{"compound": "intermetallic Sc2MnRh3", "space_group": "No. 164", "method": "PET-OMat-S (machine-learned potential)", "remark": "without LO-TO splitting", "top zone-centre optical mode [cm-1]": 251}
{"compound": "lanthanum iridium boride La2Ir5B4", "space_group": "No. 69", "system": "silver-on-iridium substitution (site 2 of 3), 1 of 15 replaced", "method": "DFT-PBEsol", "DOS within ~0.4 eV of EF [states/eV per atom]": 0.359}
{"compound": "Mg5Sc6Al", "space_group": "Cmmm", "system": "Sn substituting for Mg (next to 6 Mg and 8 Sc), 1 in 15", "method": "r2SCAN+D3(BJ)", "DOS within ~0.4 eV of EF [states/eV per atom]": 0.828}
{"compound": "Sr4MgZnSb4", "space_group": "Cm", "method": "PET-MAD-S 1.6+D3(BJ) (machine-learned potential)", "ΔHf [eV/atom]": -1.1}
{"compound": "γ′-Ni3Al", "space_group": "Pm-3m", "system": "neutral Al vacancy, 32-atom cell, Ni-rich", "method": "DFT-PBEsol", "E_f [eV]": 2.1}
{"compound": "intermetallic MgAu8Al2", "space_group": "No. 12", "method": "DFT-HSE06", "remark": "doubtful: it includes the strain energy of another functional's geometry", "ΔHf [eV/atom]": -0.3}
{"compound": "TaGeSb", "system": "slab model of the (100) surface, thickness: approx. 7 Å, indexing: ordered cell, substitution: Nb for outermost Ta", "method": "DFT-PBEsol", "electron work function [eV]": 4.3}
{"compound": "lead manganese bromide PbMn2Br6", "system": "chlorine-on-bromine substitution (next to 3 Mn) in a sheet, 1 of 18 replaced", "method": "HSE03", "conduction band minimum below the vacuum level [eV]": 3.2}